Calculated properties

crystal	symmetry	system	functional	remark	result
MoLa2O6	P21/c	neutral O-site vacancy (site 3 of 3), 36-atom supercell	r2SCAN	doubtful: two programs disagree under PBEsol	net magnetic moment of the simulation cell (spin only) 2 Bohr magnetons; highest spin magnetic moment among all atomic sites 0.477 Bohr magnetons
W2Se3Te	P-6m2	neutral W-site vacancy (site 1 of 3), 36-atom supercell	vdW-DF2	doubtful	net magnetic moment of the simulation cell (spin only) 0.178 Bohr magnetons; highest spin magnetic moment among all atomic sites 0.053 Bohr magnetons
YRh2GaSi	P4/nmm	-	HSE06	-	DOS near EF (about ±0.2 eV) 0.469 states/eV per atom
Sn3Pt2PdSc3	P-62m	-	LDA (VWN)	doubtful: it includes the strain energy of another functional's geometry	ScPtSn–ScPdSn mixing energy (P-62m endmembers as reference) -9.286 meV/atom
Ti3In2	R-3m	(0001) surface, 9.8 Å film	PET-OMat-S (machine-learned potential)	-	γ_surf 1.65 J m-2
Y5S6	C2/m	-	LDA	doubtful: it includes the strain energy of another functional's geometry	ΔEf -2.33 eV/atom
cotunnite-type manganese difluoride(001) surface	Pnma	thickness t = 10.3 Å	LDA	not the ground state; doubtful: the cells may differ in a second way, such as a distortion that only some of them made, so their differences needn't come from the stated change	ionization potential (IP) 5.64 eV
GaCuZr4(101) surface	P4/mcc	thickness t = 4.1 Å	HSE06	-	DOS near EF (about ±0.2 eV) 0.807 states/eV per atom
Ti2Hf3Se10	-	Hf-site In (site 2 of 2) in a sheet, sublattice concentration 1/6	WC	-	vacuum work function 5.67 eV
Sc3YCNS2	C2/m	-	LDA	doubtful: it includes the strain energy of another functional's geometry	Y4CNS2–Sc4CNS2 mixing energy (P2/m endmembers as reference) 43.22 meV/atom
Cu2Pd5Sb	Fmmm	Sb-site Pb, sublattice concentration 1/4	r2SCAN	-	DOS near EF (about ±0.4 eV) 0.468 states/eV per atom
InGeO3	P-31m	Ge-site As, sublattice concentration 1/6	LDA	doubtful: it includes the strain energy of another functional's geometry	energy of substitution 2.27 eV
Pd2YSb	P63/mmc	-	PBEsol	-	frequency of the lowest Γ-point optical mode (negative values denote imaginary frequencies) 65.14 1/cm
B2 cobalt monosilicide	-	Co-site Ta, sublattice concentration 1/16	HSE06	-	DOS near EF (about ±0.4 eV) 0.162 states/eV per atom; spin polarisation in the vicinity of the Fermi level 27.52 %; net magnetic moment of the simulation cell (spin only) 12.6 Bohr magnetons; highest spin magnetic moment among all atomic sites 1.126 Bohr magnetons
Nb10Si6C	P-31m	neutral native C interstitial, 34-atom supercell	PBEsol	-	DOS near EF (about ±0.4 eV) 0.484 states/eV per atom
VRuRh4	P2/m	-	vdW-DF-cx	-	DOS near EF (about ±0.4 eV) 1.030 states/eV per atom
InNb3	Pm-3n	In-site Ga, sublattice concentration 1/8	r2SCAN	-	unit-cell parameter a 5.290 Å; ⟨dNN⟩ (dopant site, 12-fold coordination) 2.883 Å; lattice volume change on a per-atom basis -0.931 %
GdB4	P4/mbm	Ca substituting for Gd, 1 in 8	HSE06	-	DOS near EF (about ±0.4 eV) 0.105 states/eV per atom; spin polarisation in the vicinity of the Fermi level -7.02 %; net magnetic moment of the simulation cell (spin only) 49.44 Bohr magnetons; highest spin magnetic moment among all atomic sites 7.048 Bohr magnetons
YAl	Pm-3m	Ta substituting for Y, 1 in 16	PET-OMat-S (machine-learned potential)	-	energy of substitution 1.93 eV
SiAsS	P-1	-	MACE-MPA-0+D3(BJ) (machine-learned potential)	-	volume 23.3 Å³ per atom
ScSeS	P-1	(100) surface, 14.9 Å film	PBEsol	-	calculated minimum direct band gap 0.486 eV
Ag4In2SbAsSe8	Cm	-	PBEsol	-	Ag2InSbSe4–Ag2InAsSe4 mixing energy (Aem2 endmembers as reference) 1.288 meV/atom
Al2ZnAu2La(11-20) surface	P-3m1	thickness t = 8.8 Å	r2SCAN	-	vacuum work function 3.98 eV
ScSbO4	P21/c	-	PBEsol	-	ΔEf -2.44 eV/atom
Al2Ag2Se3S	C2	-	HSE06	-	bulk elastic modulus 58 GPa
Co3NbTi2	Imma	-	PET-OMat-S (machine-learned potential)	-	ΔEf -0.31 eV/atom
Sc2Pt2Ga	Immm	(100) surface, 8.5 Å film	HISS+SOC	doubtful: it includes the strain energy of another functional's geometry	γ_surf 1.75 J m-2
AlGa3PSb3(11-20) surface	P3m1	thickness t = 10.5 Å	LDA	-	ionization potential (IP) 4.87 eV
PdMn2Sc3Ge3	Amm2	-	PBEsol+SOC	not the ground state	DOS near EF (about ±0.2 eV) 0.720 states/eV per atom; highest spin magnetic moment among all atomic sites 2.208 Bohr magnetons; maximum absolute site-resolved orbital moment m_orb 0.023 Bohr magnetons
NiNa2RbO2(100) surface	I4/mmm	thickness t = 6.9 Å	PBEsol	-	vacuum work function 2.15 eV
Fe4Pt2Pd2GaSi2Ge	I4mm	-	SevenNet-0 (machine-learned potential)	-	isotropic shear modulus μ (Hill approximation) 25.70 GPa; polycrystalline Young's modulus (Hill) 73.86 GPa; frequency of the highest optical mode at Γ in the computed cell 407.2 1/cm; Fe2PtPdSiGe–Fe2PtPdGaSi mixing energy (P4mm endmembers as reference) -0.473 meV/atom; Poisson's ratio (Hill) 0.437; longitudinal sound velocity vl (polycrystalline) 4.622 km s⁻¹
CoCuK2H6	-	(11-20)-cut slab, thickness t ≈ 11 Å (ordered-cell indices)	HISS	-	ionization potential (IP) 4.02 eV